Calculated properties

Crystal; Space group; System; Method; Remark; Result
TlLuS2; R-3m, no. 166; -; r2SCAN + SOC; -; "intrinsic σ/τ along the a axis at 900 K 0.0021 ×10¹⁸ per Ω m s; c-axis electrical conductivity per relaxation time σ/τ of the undoped material at 900 K 0.0048 ×10¹⁸ per Ω m s"
CaTaIr2Al; I-4m2, no. 119; -; PBEsol + SOC; -; "Tc (μ* = 0.10) 0.23 K; Tc (μ* = 0.16) 0.00 K"
fluorite CdF2; Fm-3m, no. 225; valence-band holes; r2SCAN + SOC; -; "maximum S²σ/τ at 300 K 41 ×10¹⁰ W/(m K² s); maximum S²σ/τ at 600 K 57 ×10¹⁰ W/(m K² s); maximum S²σ/τ at 900 K 59 ×10¹⁰ W/(m K² s)"
Cu2MnSiS4; I-42m, no. 121; -; r²SCAN; -; "one-dimensional rms displacement of Cu atoms at 298 K 0.123 Å; one-dimensional rms displacement of Mn atoms at 298 K 0.113 Å; one-dimensional rms displacement of Si atoms at 298 K 0.085 Å; one-dimensional rms displacement of S atoms at 298 K 0.094 Å"
DyAgTe2; P-421m; at 300 K; r2SCAN+rVV10; -; "median mean free path of heat-carrying phonons 31 nm; median heat-carrier speed 1.6 km/s; median τ of heat-carrying phonons 18 ps"
NaTiSi2O6; P-1, no. 2; T = 300 K; r2SCAN+U; -; "grain-interior phonon thermal conductivity parallel to a at 100 nm grain size 6.4 W/(m·K); lattice thermal conductivity along the b axis within a single 100 nm grain 3.5 W/(m·K); intragranular κ_lat along the c axis (grain size 100 nm) 3.4 W/(m·K)"
ScAl3C3; P63/mmc, no. 194; electrons as charge carriers; HSE06 + SOC; -; "thermoelectric power at 300 K and a carrier density of 1e+18 cm⁻³ -498 μV K⁻¹; thermoelectric power at 300 K and a carrier density of 1e+19 cm⁻³ -302 μV K⁻¹; thermoelectric power at 300 K and a carrier density of 1e+20 cm⁻³ -126 μV K⁻¹; thermoelectric power at 300 K and a carrier density of 1e+21 cm⁻³ -36 μV K⁻¹"
Fe3Ge2; R-3m; -; r²SCAN; -; "mean Fe on-site force constant 164 N/m; mean Ge on-site force constant 143 N/m"
WMoF6; R-3; -; r2SCAN+U; -; calculated bandgap energy 3.8 eV
IrAsTe; P213, no. 198; -; r²SCAN; -; "powder SHG coefficient 25.3 pm/V; maximum SHG coefficient d for parallel pump and harmonic polarizations 34.5 pm/V; n 4.13; Miller's ratio 0.006 pm/V"
KLaP2S6; P21/c, no. 14; T = 600 K; r²SCAN; -; "median vg of heat-carrying phonons along the direction of lowest κ 0.88 km/s; median phonon scattering time for heat-carrying modes in the direction of poorest heat conduction 4.9 ps"
AuInTe2; I-42m, no. 121; electrons as charge carriers; HSE06 + SOC; -; "thermoelectric power at 900 K and a carrier density of 1e+18 cm⁻³ -555 μV K⁻¹; thermoelectric power at 900 K and a carrier density of 1e+19 cm⁻³ -362 μV K⁻¹; thermoelectric power at 900 K and a carrier density of 1e+20 cm⁻³ -198 μV K⁻¹; thermoelectric power at 900 K and a carrier density of 1e+21 cm⁻³ -74 μV K⁻¹"
Ba2SiTe4; P21/m, no. 11; -; r2SCAN+rVV10 and r2SCAN; -; "frequency of the most intense Raman mode 159 1/cm; strongest Raman peak area as % of total spectral area 46; absolute Raman efficiency of the dominant peak 4200 ×10⁻⁹ per cm per sr; spectrally integrated Raman efficiency (all bands) 9100 ×10⁻⁹ per cm per sr; isotropic average of the electronic dielectric tensor 6.48"
CuNb3O8; P21/c, no. 14; -; r²SCAN; -; "energy above the convex hull 18 meV/atom; E_coh per atom 6.40 eV atom⁻¹; density ρ 5.63 g cm⁻³"
BaSrGaGeN; P21/m, no. 11; -; HSE06 + SOC; -; "Seebeck coefficient α at 300 K without doping 272 μV K⁻¹; Seebeck coefficient α at 600 K without doping 158 μV K⁻¹; Seebeck coefficient α at 900 K without doping 116 μV K⁻¹"
InSe; I4/mmm, no. 139; -; r2SCAN + SOC; The undoped crystal's own electrons and holes change the coefficient by 10 μV/K or more up to 10²⁰ per cm³ at 300 K, up to 10²⁰ at 600 K and up to 10²⁰ at 900 K, and the second set's often at heavier doping and lower temperature too. Those values, of which some even have their sign reversed, hang on the overlap, and on giving electrons and holes the same relaxation time. r2SCAN can close a real gap. HSE06 gives these bands a gap of 0.13 eV; "Seebeck coefficient α at 300 K without doping -11 μV K⁻¹; Seebeck coefficient α at 600 K without doping -20 μV K⁻¹; Seebeck coefficient α at 900 K without doping -27 μV K⁻¹"